1. a single Ta adatom on Au(111): r²SCAN+rVV10 hcp-site energy referenced to the fcc site -0.024 eV